With HSE, we obtain for a Fe–N defect pair (Fe_Ga–N_i) in wurtzite GaN [P63mc, hexagonal] (charge +2, spin 2, about C1 symmetry, nucleus: Fe with 5 N at 1.93 to 2.04 Å, part of the defect and with the most spin) (remark: transition-metal guests' couplings missed their lab check; may be spin-contaminated; the orbital term is left out, and may be large) a principal ⁵⁷Fe hyperfine value (smallest in size) of -7.04 MHz, a principal ⁵⁷Fe hyperfine value (middle in size) of -11.6 MHz, a principal ⁵⁷Fe hyperfine value (largest in size) of -14.9 MHz and a core-polarization part of the isotropic ⁵⁷Fe hyperfine coupling of -31.1 MHz.